DFT results

According to MS-PBEl, Si3CO8 [C2] has an electron band mass of 0.59 m_e.

At the GGA-PBEsol level, NP<sub>5</sub>Sr<sub>9</sub> [Cm] shows a V/N of 29.6 Å3/atom.

At the r²SCAN level, alpha-V2O5 [Pmmn] (-1% biaxial strain in the (001) plane) shows a first-shell O bond distance (max.) of 2.020 Å and a lattice strain perpendicular to the (001) planes of 2.133 %.

According to HSE, ordered Cd<sub>0.75</sub>Hg<sub>0.25</sub>Te [R3m] (under uniaxial strain of +2.25% in the [1-100] direction, other dimensions fixed) has a calculated bandgap of 0.80 eV. Experiment gives Cd0.75Hg0.25Te (alloy, F-43m) an optical gap of 1.15 eV (film, electrodeposited as x = 0.72, annealed at 300 C with Hg loss, optical absorption).

According to PET-OMAD-S (machine-learned potential), AlInSe<sub>3</sub> [R32] has a B<sub>0</sub> of 72 GPa.

According to GGA-PBEsol, AsAuBa [P-6m2] has a mean density of states in a window of roughly ±0.4 eV centred on E<sub>F</sub> of 0.280 states/eV per atom.

According to HSE12, PdNi2Sn4 [R-3m] (at 12 GPa) has a V/N of 17.3 Å3/atom.

At the r²SCAN level, Co2NiSi3P6 [C2] shows a Ni–neighbour distance averaged over the 4 closest atoms of 2.183 Å and a Co–neighbour distance averaged over the 4 closest atoms of 2.152 Å.

According to HISS+SOC, Pd2Se2IBr3 [Pm, #6] has a calculated minimum direct band gap of 0.853 eV.

According to r²SCAN, CuPd [R-3m] has a B<sub>0</sub> of 173 GPa.

According to HSE, AgAl<sub>3</sub>As<sub>2</sub>Se<sub>2</sub> [P-4m2] has an electron band mass of 0.16 m_e.

According to GGA-PBEsol, InPbSb [P63mc] has a V/N of 30.5 Å3/atom.